Computed values

CsHgBr3 (Pm-3m), relaxed using the r2SCAN functional by PBEsol + Boltzmann transport with a constant mean free path (remark: not checked against measurements; without dispersion, so weakly bound layers or chains may lie too far apart) -> transverse Lorentz-force magnetoresistance Δρ/ρ (mean over three axes, B × MFP = 100 T nm) 2.2 %, transverse Lorentz-force magnetoresistance Δρ/ρ (mean over three axes, B × MFP = 1000 T nm) 70 %, orbital magnetoresistance with field parallel to current (average of three axes, B times mean free path = 100 T nm) 0.19 %, orbital magnetoresistance with field parallel to current (average of three axes, B times mean free path = 1000 T nm) 0.90 %